DFT results

compound; symmetry; system; method; remark; result; expt.
MnGa12; Im-3; -; DFT (r2SCAN); -; lattice constant a 7.619 Å; -
Hf3S2SeTe3; -; neutral missing sulfur atom in a sheet, periodic cell with 36 atoms; r2SCAN+D3(BJ); doubtful; work function 4.4 eV; -
(100)-oriented MgY4Te5 surface; I4/m; 9.6 Å thick film; HISS; -; work function 3.0 eV; -
(010)-oriented Ti6RuCu5 surface; Cmm2; 13.1 Å thick film; DFT (r2SCAN); -; surface energy 1.8 J/m2; -
Cu3AlTe4; I-42m; -; optB88-vdW; -; density of states within about 0.4 eV of the Fermi level 0.566 states/eV per atom; -
(001)-oriented FeB-type LaSi surface; -; 6.0 Å thick film; DFT (r2SCAN); -; work function 3.0 eV; -
palmierite-type Sr3V2O8; -; calcium substituting for strontium (6-fold site), substituted fraction x = 1/12; RS-DDH; -; "computed widest gap near the Fermi level 6.283 eV; computed gap between filled and empty levels 6.283 eV"; undoped Sr3V2O8 (rhombohedral, R-3m): optical gap = 3.85 eV (fundamental absorption boundary, optical absorption)
YSc5S6; C2/m; (010) surface, 5.5 Å film; BEEF-vdW; -; computed band gap 0.0 eV; -
Mg4CuGa; C2/c; neutral antisite copper on the gallium sublattice, 24-atom supercell, referenced to the pure elements; DFT (LDA); doubtful: it includes the strain energy of another functional's geometry; formation energy 0.7 eV; -
(110)-oriented RuPtP surface; F-43m; 11.8 Å thick film; rMGGAC; -; work function 4.7 eV; -
Ga2Al4As3Sb3; Pm; -; AM05; -; "computed widest gap near the Fermi level 0.414 eV; computed gap between filled and empty levels 0.414 eV"; -
rhombohedral BaCN2; -; boron substituting for carbon, substituted fraction x = 1/12; mTASK; -; "net spin moment of the cell 1.005 μB; largest spin moment on one atom 0.397 μB"; -
PtNi5Al6; Pmmm; neutral antisite platinum on the aluminum sublattice (next to 6 Al, 6 Ni and 2 Pt), periodic cell with 24 atoms; DFT (r2SCAN); doubtful: the result may have an error that comes from the set-up or the analysis; mean outward shift of the defect site's first shell of neighbours 0.042 Å; -
Hf2Ni2Sn; P42/mnm; (100) surface, 3.5 Å film; hybrid DFT (HSE06); doubtful: it includes the strain energy of another functional's geometry; surface energy 2.1 J/m2; -
(11-20)-oriented BaSrZnAl surface; R3m; 6.7 Å thick film; HSE12; doubtful: it includes the strain energy of another functional's geometry; surface energy 0.6 J/m2; -
Ti5NbAl2C4; P-3m1; Pb substituting for Al, 16.7% Pb; DFT (r2SCAN); -; density of states within about 0.4 eV of the Fermi level 0.316 states/eV per atom; -
orthorhombic PbCl2; -; -; DFT (r2SCAN); -; computed band gap 3.5 eV; band gap = 4.88 eV (orthorhombic, 298 K)
CaMgPd; -; (100) slab, approximately 14 Å thick, with Cd on the outermost Mg sites; DFT (r2SCAN); -; density of states within about 0.2 eV of the Fermi level 0.382 states/eV per atom; -
Co4Pt5Ni4; I4/m; -; PET-OMat-S (machine-learned potential); -; "shear modulus (Hill average) 84.37 GPa; Young's modulus (Hill average) 220.6 GPa; elastic constant C11 272.8 GPa; elastic constant C12 145.5 GPa; elastic constant C13 154.4 GPa; elastic constant C33 260.3 GPa"; -
CaLaZnIn; F-43m; -; hybrid DFT (HSE06); -; density of states within about 0.4 eV of the Fermi level 0.443 states/eV per atom; -
Sr2ScZrO6; P2_1/c; neutral antisite strontium on the scandium sublattice, 40-atom supercell, referenced to the pure elements; DFT (PBEsol); -; formation energy 5.8 eV; -
MgCoF4; Cmmm; oxygen substituting for fluorine (next to 1 Co and 2 Mg), 6.25% O-doped, +1% (001) epitaxial strain ({001} in tetragonal indexing); SCAN; -; "net spin moment of the cell 13 μB; largest spin moment on one atom 3.030 μB"; -
Y8SiAs4S3; R-3m; -; HISS; -; density of states within about 0.4 eV of the Fermi level 0.189 states/eV per atom; -
Pt3TeS4Se; -; neutral Te-on-Se antisite in a sheet, 36-atom cell; rev-vdW-DF2; doubtful; electron affinity 3.9 eV; -